First-principles data

Compound  Symmetry  Theory  Result
Co6NiRh  P-6m2  r²SCAN  EFG tensor eigenvalue Vzz for Ni 0.46 ×10²¹ V/m²; Ni-site field-gradient asymmetry parameter 0.00; Ni quadrupolar coupling magnitude 1.80 MHz; highest NQR transition frequency for Ni 0.898 MHz; EFG tensor eigenvalue Vzz for Rh -0.83 ×10²¹ V/m²; Rh-site field-gradient asymmetry parameter 0.00
C8H7IO  Cc  r2SCAN+rVV10  EFG tensor eigenvalue Vzz for O -17.5 ×10²¹ V/m²; O-site field-gradient asymmetry parameter 0.23; O quadrupolar coupling magnitude 10.9 MHz; highest NQR transition frequency for O 3.22 MHz; EFG tensor eigenvalue Vzz for I 111 ×10²¹ V/m²; I-site field-gradient asymmetry parameter 0.12
monoclinic C₂H₁₀N₂OS₃W  P2₁/c  r2SCAN+rVV10  EFG tensor eigenvalue Vzz for W -6.14 ×10²¹ V/m²; W-site field-gradient asymmetry parameter 0.73; EFG tensor eigenvalue Vzz for O -1.07 ×10²¹ V/m²; O-site field-gradient asymmetry parameter 0.74; O quadrupolar coupling magnitude 0.662 MHz; highest NQR transition frequency for O 0.183 MHz
rhombohedral LaYPS  R3m  r²SCAN  EFG tensor eigenvalue Vzz for P 0.50 ×10²¹ V/m²; P-site field-gradient asymmetry parameter 0.00; EFG tensor eigenvalue Vzz for S -0.82 ×10²¹ V/m²; S-site field-gradient asymmetry parameter 0.00; S quadrupolar coupling magnitude 1.37 MHz; highest NQR transition frequency for S 0.684 MHz
orthorhombic rubidium beryllium manganese sulfide Rb₂BeMnS₄  Fddd  r2SCAN+rVV10  EFG tensor eigenvalue Vzz for S 5.84 ×10²¹ V/m²; S-site field-gradient asymmetry parameter 0.12; S quadrupolar coupling magnitude 9.80 MHz; highest NQR transition frequency for S 4.91 MHz
orthorhombic ScPTe  Pmmn  r2SCAN+rVV10  EFG tensor eigenvalue Vzz for Te 20.5 ×10²¹ V/m²; Te-site field-gradient asymmetry parameter 0.27
tetragonal strontium copper zinc germanide SrCuZnGe₂  I-4m2  r²SCAN  EFG tensor eigenvalue Vzz for Sr 1.32 ×10²¹ V/m²; Sr-site field-gradient asymmetry parameter 0.00; Sr quadrupolar coupling magnitude 9.74 MHz; highest NQR transition frequency for Sr 1.62 MHz; EFG tensor eigenvalue Vzz for Cu -1.36 ×10²¹ V/m²; Cu-site field-gradient asymmetry parameter 0.00
monoclinic Na₃Sb(BO₃)(PO₄)  P2₁/m  r²SCAN  EFG tensor eigenvalue Vzz for Sb -36.9 ×10²¹ V/m²; Sb-site field-gradient asymmetry parameter 0.16; Sb quadrupolar coupling magnitude 485 MHz; highest NQR transition frequency for Sb 145 MHz; EFG tensor eigenvalue Vzz for B 2.56 ×10²¹ V/m²; B-site field-gradient asymmetry parameter 0.55
orthorhombic lanthanum tungsten carbide La₃WC₃  Cmcm  r²SCAN  EFG tensor eigenvalue Vzz for W 56.9 ×10²¹ V/m²; W-site field-gradient asymmetry parameter 0.42
orthorhombic barium holmium silver selenide BaHoAgSe₃  Cmcm  r2SCAN+rVV10  EFG tensor eigenvalue Vzz for Ag 2.21 ×10²¹ V/m²; Ag-site field-gradient asymmetry parameter 0.97; EFG tensor eigenvalue Vzz for Ba 0.32 ×10²¹ V/m²; Ba-site field-gradient asymmetry parameter 0.57; Ba quadrupolar coupling magnitude 1.80 MHz; highest NQR transition frequency for Ba 0.946 MHz
Ba3NbF10  Cmcm  r²SCAN  EFG tensor eigenvalue Vzz for Nb -10.3 ×10²¹ V/m²; Nb-site field-gradient asymmetry parameter 0.30; Nb quadrupolar coupling magnitude 79.5 MHz; highest NQR transition frequency for Nb 13.2 MHz
rhombohedral NaSbTeS  R3m  r2SCAN+rVV10  EFG tensor eigenvalue Vzz for Na 0.021 ×10²¹ V/m²; Na-site field-gradient asymmetry parameter 0.00; Na quadrupolar coupling magnitude 0.053 MHz; highest NQR transition frequency for Na 0.027 MHz; EFG tensor eigenvalue Vzz for Sb 0.195 ×10²¹ V/m²; Sb-site field-gradient asymmetry parameter 0.00
orthorhombic lanthanum tin germanide La₃Sn₂Ge₂  Immm  r²SCAN  EFG tensor eigenvalue Vzz for Sn -18.8 ×10²¹ V/m²; Sn-site field-gradient asymmetry parameter 0.32; EFG tensor eigenvalue Vzz for Ge -11.2 ×10²¹ V/m²; Ge-site field-gradient asymmetry parameter 0.05; Ge quadrupolar coupling magnitude 53.0 MHz; highest NQR transition frequency for Ge 8.83 MHz
monoclinic TlLuGeTe₃  P2₁/m  r2SCAN+rVV10  EFG tensor eigenvalue Vzz for Ge -4.61 ×10²¹ V/m²; Ge-site field-gradient asymmetry parameter 0.55; Ge quadrupolar coupling magnitude 21.8 MHz; highest NQR transition frequency for Ge 3.55 MHz
orthorhombic Zn-Ga-Sn compound Zn₂Ga₈Sn  Cmmm  r²SCAN  EFG tensor eigenvalue Vzz for Zn 2.25 ×10²¹ V/m²; Zn-site field-gradient asymmetry parameter 0.06; Zn quadrupolar coupling magnitude 6.63 MHz; highest NQR transition frequency for Zn 1.99 MHz; EFG tensor eigenvalue Vzz for Sn 3.07 ×10²¹ V/m²; Sn-site field-gradient asymmetry parameter 0.27
K3Sn(HF2)F6  C2/c  r²SCAN  EFG tensor eigenvalue Vzz for Sn 2.09 ×10²¹ V/m²; Sn-site field-gradient asymmetry parameter 0.54; EFG tensor eigenvalue Vzz for H 0.79 ×10²¹ V/m²; H-site field-gradient asymmetry parameter 0.27; H quadrupolar coupling magnitude 0.054 MHz; highest NQR transition frequency for H 0.044 MHz